{"compound": "rhombohedral Au2Ni3Sn2", "space_group": "#166", "system": "neutral Au self-interstitial (Au_i), 28-atom supercell, referenced to the pure elements", "method": "PET-OMat-S (machine-learned potential)", "ΔEf [eV]": 1.23}
{"compound": "tetragonal AcZn2VN4", "space_group": "#121", "system": "neutral N monovacancy (v_N), 32-atom supercell, referenced to the pure elements", "method": "PBEsol", "ΔEf [eV]": 2.24}
{"compound": "tetragonal In4PAsSb2", "space_group": "#121", "system": "neutral As monovacancy (VAs), 32-atom supercell, referenced to the pure elements", "method": "PET-OMat-S+D3(BJ) (machine-learned potential)", "ΔEf [eV]": 2.01}
{"compound": "triclinic In4Ga4P7As", "space_group": "#1", "system": "neutral In monovacancy (VIn) (site 1 of 4), 32-atom supercell, referenced to the pure elements", "method": "AM05", "remark": "doubtful: it includes the strain energy of another functional's geometry", "ΔEf [eV]": 3.24}